When Ag2CdSiSe3S (space group Cm) is calculated with HSEsol, the formation energy is -0.48 eV per atom.

We ran LDA on RuMo15W16 (space group Immm) and found that its formation energy is 0.02 eV per atom.

When GdAl2 (space group Fd-3m) is calculated with r²SCAN, the formation energy is -0.57 eV per atom.

When Co6Gd2Ba2B6Br (space group P4/nmm) is calculated with r²SCAN, the formation energy is -0.52 eV per atom.

When TiLaSbO6 (space group P2/m) is calculated with r²SCAN, the formation energy is -2.84 eV per atom.

We ran r2SCAN+rVV10 on H7ONGe2Cl6 (space group R3) and found that its formation energy is -0.86 eV per atom.

When Al2RuLi (space group P4/mmm) is calculated with PBEsol, the formation energy is -0.47 eV per atom.

We ran r2SCAN+U on VTiO4 (space group P2/m) and found that its formation energy is -2.86 eV per atom.

When In15BeAs15Se (space group Cm) is calculated with HSEsol, the formation energy is -0.26 eV per atom.

When FeCu5S4 (space group R3m) is calculated with r²SCAN, the formation energy is -0.30 eV per atom. Experimentally, FeCu5S4 (tetragonal) has a formation enthalpy of -380.3 kJ/mol (298 K).

When WSiP3 (space group R3m) is calculated with r²SCAN, the formation energy is -0.33 eV per atom.

We ran r2SCAN+rVV10 on Cd5Hg5Te2S8 (space group P-4) and found that its formation energy is -0.46 eV per atom.

We ran r²SCAN on Ti4Os5Ge (space group R-3m) and found that its formation energy is -0.67 eV per atom.

We ran r²SCAN on Cu2Ho3Si4 (space group P-62m) and found that its formation energy is -0.78 eV per atom.

When Sn3Nb2C (space group P-3m1) is calculated with r2SCAN+rVV10, the formation energy is -0.25 eV per atom.

When ScTlSiSeS3 (space group P2_1) is calculated with r²SCAN, the formation energy is -1.20 eV per atom.

When MgPd2Pb (space group I4/mmm) is calculated with r²SCAN, the formation energy is -0.46 eV per atom.

When WTi4Sc3N8 (space group Cm) is calculated with r²SCAN, the formation energy is -1.82 eV per atom.

When Sb (space group Pm-3m) is calculated with r2SCAN+D4, the formation energy is 0.05 eV per atom. In experiments on Sb (amorphous, IV, explosive), the formation enthalpy is 2.54 kcal/mol (298 K, relative to crystalline Sb III).

We ran HSE06 on Sn7Zr3O20 (space group P2/m) and found that its formation energy is -2.24 eV per atom.

We ran HSE06 on ordered Ga0.75Al0.25N (space group Cmc2_1) and found that its formation energy is -0.79 eV per atom.

When Zn8Ni2Li3 (space group I-43m) is calculated with r²SCAN, the formation energy is -0.20 eV per atom.

When Li2HfVO4 (space group I-4m2) is calculated with r2SCAN+U, the formation energy is -2.84 eV per atom.

When Bi12SbO20 (space group I23) is calculated with r2SCAN+rVV10, the formation energy is -1.33 eV per atom.

We ran HSE06+D3 on AgI (space group I4/mmm) and found that its formation energy is -0.26 eV per atom. When AgI (phase not stated) is measured, the formation enthalpy is -62 kJ/mol (298 K).

When NaCl-type NpN is calculated with r²SCAN, the formation energy is -1.55 eV per atom. In the lab, it shows a formation enthalpy of -305 kJ/mol (298.15 K, assessed value, from vaporisation data near 2000 K, vapour pressure measurements).

When W3Ta5La4CsO28 (space group P1) is calculated with r²SCAN, the formation energy is -2.99 eV per atom.

When Bi4Y3PbTe12 (space group R3m) is calculated with r2SCAN+rVV10, the formation energy is -0.77 eV per atom.

When AlSc3 (space group P6_3/mmc) is calculated with r²SCAN, the formation energy is -0.29 eV per atom.

We ran r²SCAN on Sc2Ba3Te2O12 (space group P4_2/mcm) and found that its formation energy is -2.62 eV per atom.

When SnCu2BaS4 (space group Ama2) is calculated with HSE06, the formation energy is -0.96 eV per atom.

When Cd9Hg11Te4S16 (space group P-4) is calculated with r2SCAN+rVV10, the formation energy is -0.44 eV per atom.